Calculated properties

With HSE06, we obtain for O5Sr2U (P21/c) a calculated lowest direct bandgap of 4.11 eV, a calculated fundamental gap including spin–orbit effects of 3.73 eV and a calculated minimum direct band gap with spin-orbit coupling of 3.73 eV.
Calculations on MnN3Sr3 (Cmcm) with r2SCAN yield a calculated lowest direct bandgap of 0.62 eV.
Calculations on InMgS4Ti (Imma) with HSE06 yield a calculated lowest direct bandgap of 1.82 eV.
With HSE06, we obtain for TiRuZn4 (F-43m) a calculated lowest direct bandgap of 0.26 eV, a calculated fundamental gap including spin–orbit effects of 0.21 eV and a calculated minimum direct band gap with spin-orbit coupling of 0.21 eV.